Simulation summary

LAK on r2SCAN geometries gives an O atom (bonded to 1 Ga and 3 Zn; 3.10 Å from the defect) at interstitial H (charge +1; as a hydroxyl; nearest metals Zn at 2.5 Å, Zn at 2.5 Å, In at 2.6 Å, Zn at 2.7 Å and Ga at 3.1 Å) in InGaZnO4 in the amorphous phase (remark: such values missed their lab check; a learned potential made the glass; includes a lasting rearrangement of the glass) a ¹⁷O C_Q of 2.40 MHz.